DFT results

Formula & System & Theory & Remark & log10 of the unblocked reaction probability per gas-surface encounter at 300 °C (no blocking by the layer) \\
\hline
dissociation of Ir(CH$_{2}$CHCH$_{2}$)(CO)$_{3}$* into Ir(CH$_{2}$CHCH$_{2}$)(CO)$_{2}$* and CO* on the Ir(111) surface precovered with CO at 5.6 nm⁻² & 1.61 nm² cell & harmonic transition-state theory on RPBE//rev-vdW-DF2 & the barrier may be far too high, as the path may not begin at the reactant's lowest pose; may be too fast, as any rise to the separated fragments isn't counted & -12.8 \\
reaction Al(CH3CH(CH2)CH3)3* → Al(CH3CH(CH2)CH3)2* + CH3CH(CH2)CH3* on Al/Ni-terminated NiAl(110) precovered with 2.4 Me-amd per nm² & 1.64 nm² cell, Me-amd: N,N'-dimethylacetamidinate & harmonic transition-state theory on optB88-vdW//rev-vdW-DF2 & the same calculation in rev-vdW-DF2 missed its lab check on clean surfaces' barriers; the layer rearranges into a higher form than its reference, and a lower one may exist; any barrier to entering the layer is left out; may be too fast, as any rise to the separated fragments isn't counted & -7.7 \\
the reaction CH3CH2I* → CH2CH2I* + H* on Ru(0001) precovered with 2.0 CH2CHCHCH2 per nm² & 1.02 nm² cell & harmonic transition-state theory on RPBE//rev-vdW-DF2 & any barrier to entering the layer is left out; the saddle is mainly another motion than the bond's breaking; further bonds break past the saddle & -6.1 \\
surface reaction N$_{2}$H$_{4}$(ads) → 2 NH$_{2}$(ads) on Rh(211) with NH preadsorbed at a coverage of 9.4 nm⁻² & 1.07 nm² cell & harmonic transition-state theory on optB88-vdW//rev-vdW-DF2 & the same calculation in rev-vdW-DF2 missed its lab check on clean surfaces' barriers; the barrier may be too high, as the path starts above the reactants' lowest state; the layer rearranges into a higher form than its reference, and a lower one may exist; any barrier to entering the layer is left out & -4.8 \\